Computed values

## B2NP in Pmc21, no. 26, -3.6% biaxial strain in the (100) plane
GAM results
elastic strain energy: 47.01 meV/atom
mean in-plane stress (negative in compression): -24.95 GPa

## Zn2OS in I-42d, -2.4% biaxial strain in the (100) plane
r²SCAN results
average volume per atom: 15 Å3/atom